1. wurtzite GaN (space group P63mc), (Si_Ga + V_Ga) complex, charge +1, spin 3/2, about C1 symmetry, nucleus: Ga with 4 N at 1.93 to 1.94 Å, 1.93 Å from the atom with the most spin: PBEsol on HSE06 geometries (remark: a state with opposed spins is lower; the ground state is unsure) ⁶⁹Ga quadrupolar coupling constant CQ 9.57 MHz, Voronoi atomic spin population ρ 0.000 electrons
2. monoclinic Ga2O3, (Fe_Ga + H_i) complex, charge +1, spin 5/2, on the Ga site with 6 O at a mean 2.00 Å, about Cs symmetry, nucleus: Ga with 6 O at 1.93 to 2.08 Å, 3.06 Å from the atom with the most spin, mean of 2 alike: r2SCAN on HSE06 geometries ⁶⁹Ga quadrupolar coupling constant CQ 8.82 MHz, Voronoi atomic spin population ρ 0.004 electrons